- In5P3S3 [Cm], neutral S vacancy (VS), at the S-rich extreme: r2SCAN+rVV10 energy of formation 2.48 eV
- Ta2Nb2C3 [C2/m], neutral C vacancy (VC), at the C-rich extreme: r2SCAN energy of formation 1.57 eV
- CoNbO4 [C2/m], neutral O vacancy (VO), at the O-rich extreme: r2SCAN+rVV10 energy of formation 4.06 eV
- AgZn2BO4 [I-42m], neutral O vacancy (VO), at the O-rich extreme: r2SCAN energy of formation 3.56 eV